Calculated properties

## tetragonal polymorph of Hf0.5Zr0.5O2 (P42/nmc) with 12.5% of its cation sites taken by Sc and 6.25% by Mo, no applied stress, one SQS realization with cell contents Hf13Zr13Sc4Mo2O64
r2SCAN+rVV10 results
effective coordination number around Mo: 4.2
average bond distance of Mo to its bonded neighbors: 1.815 angstrom
effective coordination number around O: 3.2
average bond distance of O to its bonded neighbors: 2.106 angstrom